DFT results

Q: What does TASK give for an As vacancy with added Cl near the interface of Al2O3 on cation-terminated In0.5Ga0.5As(001) (2.0 Å into the In0.5Ga0.5As from interface 1, the upper cation-terminated (001) face of In0.5Ga0.5As against Al2O3) (remark: one site in one model; the same calculation in HSE06 missed its lab check)?
A: The transition level above valence band of In0.5Ga0.5As (+2/0) is 0.47 eV.

Q: What does HSE06 give for an As vacancy near the interface of pseudomorphic In0.5Ga0.5As on InP(001) (9.6 Å into the In0.5Ga0.5As from interface 2, at a site bonded to 2 Ga + 2 In) (remark: one site in one model; one charge is only metastable; the defect moves or rebonds away from this site; not converged with the cell's size; this method missed its lab check)?
A: The transition level above valence band of In0.5Ga0.5As (-1/-3) is 1.05 eV, the transition level below conduction band of In0.5Ga0.5As (-1/-3) is -0.54 eV, the transition level above valence band of InP (-1/-3) is 1.52 eV, the transition level below conduction band of InP (-1/-3) is -0.19 eV, the transition level above valence band of In0.5Ga0.5As (-2/-3) is 0.96 eV and the transition level below conduction band of In0.5Ga0.5As (-2/-3) is -0.44 eV.